Simulation summary

## GaTiMn₂ (Fm3̄m)
r²SCAN results
wavelength of the dip in reflectivity: 420 nm
reflectance at the dip: 42 %

## Mo₃WV₄ (Pmmm)
r²SCAN results
wavelength of the dip in reflectivity: 410 nm
reflectance at the dip: 54 %

## ZnSrBa (I4mm)
r²SCAN results
wavelength of the dip in reflectivity: 740 nm
reflectance at the dip: 56 %

## Y₂LaSe₃ (P3̄m1)
r²SCAN+rVV10 results
wavelength of the dip in reflectivity: 390 nm
reflectance at the dip: 7 %